First-principles data

compound  symmetry  case  observed  method  remark  result
CuPt-ordered Ga$_{0.5}$Al$_{0.5}$As  -  under biaxial strain of +1.5% in the (0001) plane  -  PBEsol on HSE06 bands with spin–orbit coupling  doubtful  electron mobility at 300 K (mean over directions) 3935 cm²/(V s); electron mobility at 300 K (in the strained plane, on average) 4419 cm²/(V s); electron mobility at 300 K (normal to the strained plane) 2967 cm²/(V s); hole mobility at 300 K (mean over directions) 348.7 cm²/(V s); hole mobility at 300 K (in the strained plane, on average) 162.7 cm²/(V s); hole mobility at 300 K (normal to the strained plane) 720.7 cm²/(V s)
zinc-blende BeO  -  under biaxial strain of +2% in the (110) plane  -  PBEsol on HSE06 bands with spin–orbit coupling  -  electron mobility at 300 K (mean over directions) 698.2 cm²/(V s); electron mobility at 300 K (in the strained plane, on average) 715.5 cm²/(V s); electron mobility at 300 K (normal to the strained plane) 663.5 cm²/(V s)
wurtzite CdSe  -  -  electron mobility 650 cm²/(V s) (298 K), electron mobility 650 cm²/(V s) (hexagonal (α)), hole mobility 75 cm²/(V s) (hexagonal (α))  PBEsol on HSE06 bands with spin–orbit coupling  -  electron mobility at 300 K (mean over directions) 706.3 cm²/(V s); electron mobility at 300 K (in the basal plane) 697.9 cm²/(V s); electron mobility at 300 K (along c) 723.0 cm²/(V s); electron mobility at 300 K (along the stress) 697.9 cm²/(V s); electron mobility at 300 K (across the stress, on average) 710.4 cm²/(V s); hole mobility at 300 K (mean over directions) 38.24 cm²/(V s)
tetragonal PtS  -  -  -  PBEsol on HSE06 bands with spin–orbit coupling  -  electron mobility at 300 K (mean over directions) 390.9 cm²/(V s); electron mobility at 300 K (in the basal plane) 267.5 cm²/(V s); electron mobility at 300 K (along c) 637.9 cm²/(V s); electron mobility at 300 K (in the strained plane, on average) 452.7 cm²/(V s); electron mobility at 300 K (normal to the strained plane) 267.5 cm²/(V s)
InGa2P3  I-4m2  +1.5% biaxial strain in the (001) plane  -  PBEsol on HSE06 bands with spin–orbit coupling  -  electron mobility at 300 K (mean over directions) 2105 cm²/(V s); electron mobility at 300 K (in the strained plane, on average) 2297 cm²/(V s); electron mobility at 300 K (normal to the strained plane) 1720 cm²/(V s); hole mobility at 300 K (mean over directions) 174.2 cm²/(V s); hole mobility at 300 K (in the strained plane, on average) 171.0 cm²/(V s); hole mobility at 300 K (normal to the strained plane) 180.6 cm²/(V s)
zinc-blende Si$_{0.5}$Ge$_{0.5}$  -  -  -  PBEsol on HSE06 bands with spin–orbit coupling  -  electron mobility at 300 K (mean over directions) 935.7 cm²/(V s); hole mobility at 300 K (mean over directions) 1419 cm²/(V s)
B2PAs  I-42d  -  -  PBEsol on HSE06 bands with spin–orbit coupling  -  electron mobility at 300 K (mean over directions) 1748 cm²/(V s); electron mobility at 300 K (in the basal plane) 2372 cm²/(V s); electron mobility at 300 K (along c) 499.3 cm²/(V s); hole mobility at 300 K (mean over directions) 1461 cm²/(V s); hole mobility at 300 K (in the basal plane) 1462 cm²/(V s); hole mobility at 300 K (along c) 1459 cm²/(V s)
Al$_{2}$GaN$_{3}$  I4/mmm, #139  under biaxial strain of +0.8% in the (001) plane  -  PBEsol on HSE06 bands with spin–orbit coupling  -  electron mobility at 300 K (mean over directions) 321.8 cm²/(V s); electron mobility at 300 K (in the strained plane, on average) 347.5 cm²/(V s); electron mobility at 300 K (normal to the strained plane) 270.3 cm²/(V s); hole mobility at 300 K (mean over directions) 142.9 cm²/(V s); hole mobility at 300 K (in the strained plane, on average) 127.8 cm²/(V s); hole mobility at 300 K (normal to the strained plane) 173.0 cm²/(V s)
GaNaPH  P3m1, #156  -  -  PBEsol on HSE06 bands with spin–orbit coupling  -  electron mobility at 300 K (mean over directions) 141.9 cm²/(V s); electron mobility at 300 K (in the basal plane) 170.2 cm²/(V s); electron mobility at 300 K (along c) 85.44 cm²/(V s); hole mobility at 300 K (mean over directions) 40.74 cm²/(V s); hole mobility at 300 K (in the basal plane) 60.63 cm²/(V s)
BeZnO2  I-42d  +1% biaxial strain in the (100) plane  -  PBEsol on HSE06 bands with spin–orbit coupling  -  electron mobility at 300 K (mean over directions) 183.2 cm²/(V s); electron mobility at 300 K (in the strained plane, on average) 178.1 cm²/(V s); electron mobility at 300 K (normal to the strained plane) 193.2 cm²/(V s)
ordered Ga$_{0.5}$Al$_{0.5}$P$_{0.5}$As$_{0.5}$  R3m, #160  -2% [0001] uniaxial strain  -  PBEsol on HSE06 bands with spin–orbit coupling  -  electron mobility at 300 K (mean over directions) 1300 cm²/(V s); electron mobility at 300 K (along the stress) 694.8 cm²/(V s); electron mobility at 300 K (across the stress, on average) 1602 cm²/(V s); hole mobility at 300 K (mean over directions) 328.4 cm²/(V s); hole mobility at 300 K (along the stress) 680.1 cm²/(V s); hole mobility at 300 K (across the stress, on average) 152.5 cm²/(V s)
ZnSrAsH  P3m1, #156  -  -  PBEsol on HSE06 bands with spin–orbit coupling  -  electron mobility at 300 K (mean over directions) 112.0 cm²/(V s); electron mobility at 300 K (in the basal plane) 145.7 cm²/(V s); electron mobility at 300 K (along c) 44.59 cm²/(V s); hole mobility at 300 K (mean over directions) 124.0 cm²/(V s); hole mobility at 300 K (in the basal plane) 145.5 cm²/(V s); hole mobility at 300 K (along c) 80.97 cm²/(V s)
wurtzite ZnO  P63mc  -  electron mobility 205 cm²/(V s) (wurtzite, single crystal, 298 K, Hall mobility, n-type, grown by chemical vapour transport), electron mobility 150 cm²/(V s) (hexagonal, single crystal, 9.3e+16 carriers per cm³, in the basal plane, Hall mobility, hydrothermal, n-type), electron mobility 170 cm²/(V s) (wurtzite, single crystal, along c, 300 K, Hall mobility)  PBEsol on HSE06 bands with spin–orbit coupling  -  electron mobility at 300 K (mean over directions) 311.4 cm²/(V s); electron mobility at 300 K (in the basal plane) 338.1 cm²/(V s); electron mobility at 300 K (along c) 258.2 cm²/(V s)
BaCsP  P4/nmm, #129  -  -  PBEsol on HSE06 bands with spin–orbit coupling  -  electron mobility at 300 K (mean over directions) 126.7 cm²/(V s); electron mobility at 300 K (in the basal plane) 130.3 cm²/(V s); electron mobility at 300 K (along c) 119.6 cm²/(V s)
2H-WSe$_{2}$  -  -1% [11$\bar{2}$0] uniaxial strain  unstrained WSe2 (P63/mmc): electron mobility 100 cm²/(V s)  PBEsol on HSE06 bands with spin–orbit coupling  doubtful  electron mobility at 300 K (mean over directions) 227.9 cm²/(V s); electron mobility at 300 K (along the stress) 229.1 cm²/(V s); electron mobility at 300 K (across the stress, on average) 227.4 cm²/(V s)
ordered Sn$_{0.125}$Si$_{0.875}$  I$\bar{4}$2m, #121  under biaxial strain of -2% in the (001) plane  -  PBEsol on HSE06 bands with spin–orbit coupling  doubtful  electron mobility at 300 K (mean over directions) 1749 cm²/(V s); electron mobility at 300 K (in the strained plane, on average) 1423 cm²/(V s); electron mobility at 300 K (normal to the strained plane) 2401 cm²/(V s); hole mobility at 300 K (mean over directions) 2494 cm²/(V s); hole mobility at 300 K (in the strained plane, on average) 2491 cm²/(V s); hole mobility at 300 K (normal to the strained plane) 2500 cm²/(V s)